First-principles data

With transition-state theory on RPBE//r²SCAN+rVV10, we obtain for the reaction O-Zr(NEtMe)3* + N2H4 → O-Zr(NEtMe)2(NHNH2)* + HNEtMe (co-reactant's ligand exchange; following O-H* + Zr(NEtMe)4 → O-Zr(NEtMe)3* + HNEtMe; the grafted Zr is bonded to one O and one OH of the surface) on α-cristobalite SiO2(101) at a hydroxyl coverage of 4.9 nm⁻² (one OH per silanol Si) (1.63 nm² cell) (remark: r2SCAN+rVV10 missed its lab check on barriers; a barrierless path may exist; a higher saddle may lie on the way; a lower path may exist) a log10 surface reaction rate constant (s⁻¹, from the adsorbed state, 100 °C) of 0.5, a log10 surface reaction rate constant (s⁻¹, from the adsorbed state, 200 °C) of 2.9, a log10 surface reaction rate constant (s⁻¹, from the adsorbed state, 300 °C) of 4.5 and a log10 surface reaction rate constant (s⁻¹, from the adsorbed state, 400 °C) of 5.7.